First-principles data

Q: What does r2SCAN give for Co3Ag3Mo2 in Amm2 (+3% uniaxial strain along [010], other dimensions held)?
A: The electronic DOS in a window of about ±0.2 eV centered on the Fermi energy is 0.604 states/eV per atom, the spin polarization near the Fermi level is 26.65 % and the largest single-site spin moment (m_max) is 1.643 Bohr magnetons.

Task: estimate the PBEsol+SOC result for CoNd2O4 in I4/mmm (remark: doubtful).
Answer: electronic DOS in a window of about ±0.2 eV centered on the Fermi energy 1.830 states/eV per atom, largest single-site spin moment (m_max) 2.678 Bohr magnetons and largest single-atom μ_orb (magnitude) 2.157 Bohr magnetons